| Crystal | Symmetry | Case | Theory | Remark | Result |
|---|---|---|---|---|---|
| amorphous phase of CaMgSi2O6 | - | reaction Si-O + HF → Si-F + H-O of one molecule with one Si-O bond, at one 1.6 Å bond picked as typical, with the attacked Si bonded to 4 O, and the leaving O to 1 Si, 1 Mg and 1 Ca at angles of 118° and 144° to the bond, before the molecule comes | r2SCAN+rVV10 | a learned potential made the glass | Bader effective charge of the Si being attacked 3.22 e; atoms-in-molecules (AIM) net charge of the leaving oxygen -1.62 e |
| amorphous SiOCN network in which 11% of the atoms are hydrogen (simulation cell Si40O40N18C10H14) | - | reaction Si-C + CH3OH → Si-OCH3 + H-C of one molecule with one Si-C bond, at a representative 1.88 Å Si–C bond, attacked Si coordinated by 2 O, 1 N and 1 C, leaving C by 2 H and 2 Si at 106°, 106° and 129° to the bond | transition-state theory on r2SCAN+rVV10 | not checked against measurements; the glass is a bond-switching model; no tunnelling or back reaction | log₁₀(k0/s⁻¹) at 25 °C, with the zero-point term absorbed into the prefactor k0 14.8; log10(k/s⁻¹) at 400 °C, with the molecule already next to the bond -0.2; base-10 logarithm of the per-bond reaction rate in s⁻¹ under equilibrium with the gas phase (p = 1 bar, T = 400 °C) -9.8; log₁₀(k0/s⁻¹) at 400 °C, with the zero-point term absorbed into the prefactor k0 13.8; log10(k/s⁻¹) at 900 °C, with the molecule already next to the bond 5.4; base-10 logarithm of the per-bond reaction rate in s⁻¹ under equilibrium with the gas phase (p = 1 bar, T = 900 °C) -3.7 |
| monoclinic hafnium dioxide | P21/c | sulfur-copper pair (S_O–Cu_i), q = 0, S = 1/2, 3-fold coordinated O site with a mean Hf–O distance of 2.08 Å, approximate C1 symmetry | PBEsol on HSE06 geometries | this charge is never the stable one | total net spin on copper atoms 0.26 electrons; total net spin on hafnium atoms 0.35 electrons; total net spin on oxygen atoms 0.38 electrons; total net spin on sulfur atoms 0.01 electrons |
| uncovered (100) face of copper | - | C atom (in C6H5CoO; bonded to O and Co, and to 2 Cu of the surface) of the adsorbed product of the step CoCp(CO)2 → Co(C5H5)(CO)* + CO*, areal coverage of 0.99 per square nanometer | r2SCAN+rVV10 | the product may have lower forms | bond length d(C-O) 1.20 angstrom; bond length d(C-Co) 1.72 angstrom; length of the shortest bond from carbon to surface copper 2.04 angstrom; d_max(C–Cu) to the surface 2.31 angstrom; perpendicular height above the outermost heavy atom of the adsorbate-free substrate 1.7 angstrom |
| monoclinic zirconium oxide | P21/c | magnesium-nitrogen pair (Mg_Zr–N_O), charge 0, spin 1/2, on the O site with 3 Zr at a mean 2.09 Å, about C1 symmetry, nucleus: Zr with 7 O at 2.06 to 2.28 Å, 3.02 Å from the atom with the most spin | HSE | the isotropic part lacks core polarization | Zr-91 spin-dipolar hyperfine constant A_dip (A∥ = A_iso + 2A_dip) -2.67 MHz |
| reaction Ti(HN(CH3)2)(N(CH3)2)(NH2)(Cp)* → Ti(N(CH3)2)(NH2)(Cp)* + HN(CH3)2* on N/Ti-terminated TiN(100) | - | - | RPBE//rev-vdW-DF2 | - | transition-state energy relative to the adsorbed reactant 0.23 eV |
| interstitial metal atom, Pb, in a-SiN:H with hydrogen concentration of 20 at.% | - | q = +1, midgap Fermi level, mean over the most stable site in each supercell | PBEsol on r2SCAN geometries | not checked against measurements; the glass is a bond-switching model; the guest binds to a flaw of the glass in some cells | solution energy with bulk lead as the reference state 2.05 eV; solution energy relative to a free Pb atom -1.30 eV |
| gaseous CuCp(NMe3) | - | name: (cyclopentadienyl)(trimethylamine)copper | binary-encounter-Bethe (BEB) theory on G0W0 levels//ωB97X-D3(BJ) | not checked against measurements | maximum total ionisation cross section by electron impact 28.2 Å²; electron energy E_max at peak ionization cross section 81 eV |